Simulation summary

crystal & symmetry & functional & result \\
\hline
La$_{2}$MnAl$_{3}$ & R-3m & DFT-r2SCAN & magnetisation 0.33 T; spin polarisation at Fermi level 13 % \\
Cs$_{3}$RbMg$_{2}$Cl$_{8}$ & P-3m1 & DFT-HSE06 & calculated band gap 6.30 eV \\
SrLaAg10 & Pmmm & DFT-r2SCAN & absorption of a small sphere in water (400 to 700 nm) 44 μm²/μm³; absorption of a small sphere in water (700 to 1350 nm) 4.0 μm²/μm³ \\
RbRuCl$_{6}$ & R-3m & r²SCAN+rVV10 & distance to the next valence band of its spin 0.31 eV \\
CaCuSi2 & Cmcm & DFT-r2SCAN & quadrupole coupling size (Cu) 13.0 MHz; highest NQR line (Cu) 6.72 MHz \\
Y$_{3}$Rh$_{5}$Ga$_{2}$ & P4/mbm & DFT-r2SCAN & states at the Fermi level per eV per atom of its element (Y 4d) 0.43; states at the Fermi level per eV per atom of its element (Rh 4d) 0.34; states at the Fermi level per eV per atom of its element (Ga 4s) 0.066; states at the Fermi level per eV per atom of its element (Ga 4p) 0.32 \\
TiNiAs & Pnma & DFT-r2SCAN & states at the Fermi level per eV per atom of its element (Ti 3d) 1.21; states at the Fermi level per eV per atom of its element (Ni 3d) 0.54; states at the Fermi level per eV per atom of its element (As 4s) 0.007; states at the Fermi level per eV per atom of its element (As 4p) 0.10 \\
C$_{6}$H$_{6}$S$_{5}$ & P2$_{1}$/c & r²SCAN+rVV10 & energy above hull 173 meV/atom; cohesive energy 4.39 eV/atom; density 1.80 g/cm³ \\